Computed values

compound & space group & case & theory & result \\
\hline
Hf$_5$C$_4$N & R$\bar{3}$m & - & SevenNet-0 (machine-learned potential) & single-crystal elastic constant C44 156.8 GPa; VRH Poisson's ratio 0.268; speed of sound (longitudinal, polycrystalline) 5.847 km s⁻¹; v$_t$ (polycrystal) 3.289 km s⁻¹; Debye characteristic temperature from elastic data 470.9 K \\
Co2Pd3Ni & C2/m & - & r²SCAN & computed E$_{gap}$ 0.00 eV \\
Mn$_3$Co & P$\bar{4}$m2 & - & MACE-MPA-0 (machine-learned potential) & volume per atom 10.9 A^3/atom \\
Ti$_2$Se$_3$Te & P$\bar{6}$m2 & +2.4% uniaxial strain along [0001], other dimensions held & HSE06+D3(BJ) & computed E$_{gap}$ 0.00 eV \\